Task: estimate the optB86b-vdW on r2SCAN geometries result for a Nb interstitial (Nb_i) in MoN (molybdenum mononitride) (space group Pnma) (remark: not checked against measurements; the perfect host can distort, which makes this less sure; it pushes an atom of Mo off its site).
Answer: Nb defect formation energy (reference: elemental bulk Nb) 6.86 eV